DFT results

Within r²SCAN, Ba3LuRuIrO9 in P63mc is found to have a conduction-band effective mass parallel to the ab plane of 6.2 m0 and an electron m* (∥ c) of 4.1 m0. LiBi3O4Cl2 in Amm2 was studied in r²SCAN, where its electron mass parallel to the a-axis equals 0.34 m0, its b-axis electron effective mass equals 0.34 m0 and its electron m* (∥ c) equals 3.8 m0. Within r2SCAN+rVV10, C₁₃H₁₀F₃N₃O₂ in P1̄ is found to have an effective electron mass at 31° to the [101] direction of 0.93 m0, an effective electron mass at 31° to the [111̄] direction of 3.1 m0 and an electron effective mass perpendicular to the ac plane of 38 m0. Na₃Ca₂NbSe₆ in C2/m was studied in r2SCAN+rVV10, where its electron effective mass along a direction 2° from [100] equals 0.96 m0, its b-axis electron effective mass equals 1.0 m0 and its electron effective mass at 2° from the normal to the ab plane equals 1.6 m0. Within r2SCAN+rVV10, Li₃YU₂Te₆ in C2/m is found to have a b-axis electron effective mass of 0.32 m0, an effective mass of electrons at an angle of 5° to the normal of the (100) plane of 0.36 m0 and an effective electron mass at 5° to the c direction of 0.50 m0. Within r2SCAN+rVV10, chalcopyrite lithium gallium ditelluride is found to have a conduction-band effective mass parallel to the ab plane of 0.64 m0 and an electron m* (∥ c) of 0.55 m0. Within r²SCAN, Ba₂NpO₃N in Immm is found to have a b-axis electron effective mass of 3.4 m0 and an electron mass parallel to the a-axis of 5.1 m0. Within r²SCAN, NaV₂SbO₈ in C2/m is found to have a b-axis electron effective mass of 1.1 m0, an effective mass of electrons normal to the (100) plane of 5.9 m0 and an electron m* (∥ c) of 28 m0. La₂HAsO in I4̄m2 was studied in r²SCAN, where its conduction-band effective mass parallel to the ab plane equals 0.62 m0 and its electron m* (∥ c) equals 0.49 m0. KMgIrCl₆ in P3̄1c was studied in r2SCAN+rVV10, where its conduction-band effective mass parallel to the ab plane equals 11 m0 and its electron m* (∥ c) equals 39 m0. Within r2SCAN+rVV10, TlSbCl₆ in C2/c is found to have an effective electron mass at 10° to the [101] direction of 2.4 m0, an effective electron mass at 10° to the [101̄] direction of 7.1 m0 and a b-axis electron effective mass of 8.6 m0. Within r2SCAN+rVV10, C10H16Cl4N6Pd in P-1 is found to have a b-axis electron effective mass of 0.60 m0. Within r2SCAN+rVV10, C₁₄H₁₀N₂O₄PtS₄ in P1̄ is found to have an effective mass of electrons at an angle of 14° to the normal of the (100) plane of 0.68 m0, an effective electron mass at 11° to the [011̄] direction of 2.2 m0 and an effective electron mass at 11° to the [111] direction of 7.4 m0. Within r²SCAN, BiMgAtO₆ in P312 is found to have a conduction-band effective mass parallel to the ab plane of 0.71 m0 and an electron m* (∥ c) of 0.79 m0. Li₆CoOF₆ in C2/m was studied in r2SCAN+U, where its b-axis electron effective mass equals 2.0 m0 and its electron m* (∥ c) equals 9.6 m0. Cs₃AuSe₂ in R3̄c was studied in r2SCAN+rVV10, where its conduction-band effective mass parallel to the ab plane equals 0.66 m0 and its electron m* (∥ c) equals 0.27 m0. Within r2SCAN+rVV10, C₃H₄N₆O₂ in P2₁/c is found to have an electron effective mass at 16° from the normal to the ab plane of 47 m0. Within r²SCAN, LuBiO4 in P21/c is found to have an effective electron mass at 4° to the c direction of 0.40 m0 and an electron mass transverse to that direction of 0.36 m0. LaCeCu₂O₂Te₂ in P4mm was studied in r²SCAN, where its conduction-band effective mass parallel to the ab plane equals 35 m0 and its electron m* (∥ c) equals 5.3 m0. Within r2SCAN+U, NaNiP₃O₉ in R3 is found to have a conduction-band effective mass parallel to the ab plane of 35 m0 and an electron m* (∥ c) of 29 m0. Within r²SCAN, AuIrS₂ in P6₃/mmc is found to have a conduction-band effective mass parallel to the ab plane of 0.49 m0 and an electron m* (∥ c) of 0.33 m0. Within r2SCAN+rVV10, CuZn₂AlTe₄ in I4̄2m is found to have a conduction-band effective mass parallel to the ab plane of 0.14 m0 and an electron m* (∥ c) of 0.15 m0. Within r2SCAN+rVV10, Tl₂BiInBr₆ in R3 is found to have a conduction-band effective mass parallel to the ab plane of 2.4 m0 and an electron m* (∥ c) of 1.0 m0. Within r²SCAN, zinc selenogallate in P4̄2m is found to have a conduction-band effective mass parallel to the ab plane of 0.17 m0 and an electron m* (∥ c) of 0.18 m0.